DFT results

We ran r2SCAN meta-GGA on hexagonal Ga₂Sb (P6₃/mmc, hexagonal) (remark: without LO-TO splitting) and found that its highest zone-center phonon frequency is 129 cm-1. We ran r2SCAN+D3(BJ) on Hf2H4SeS3 (Cm) and found that its formation energy is -1.1 eV/atom.